Simulation summary

| compound | symmetry | method | absorption cross section per unit volume of a small sphere in water from 400 to 700 nm [μm²/μm³] | absorption cross section per unit volume of a small sphere in water from 700 to 1350 nm [μm²/μm³] |
|---|---|---|---|---|
| Sr2NiZn | R3m | r2SCAN+rVV10 | 34 | 9.2 |
| osmium disilicide | C2/m, no. 12 | DFT (r2SCAN) | 2.4 | 0.84 |
| intermetallic In8Bi | I4/mmm, no. 139 | DFT (r2SCAN) | 4.6 | 1.1 |
| Pd7AsP2 | I4/mmm, no. 139 | DFT (r2SCAN) | 19 | 5.2 |
| ScRu2Si (scandium ruthenium silicide) | P4/mmm, no. 123 | DFT (r2SCAN) | 10 | 9.5 |
| MnFe2NiN (manganese iron nickel nitride) | P4/mmm, no. 123 | DFT (r2SCAN) | 13 | 6.6 |
| intermetallic VFeCoSn | F-43m, no. 216 | DFT (r2SCAN) | 12 | 3.6 |
| intermetallic WMo9 | P4/mmm, no. 123 | DFT (r2SCAN) | 8.9 | 4.7 |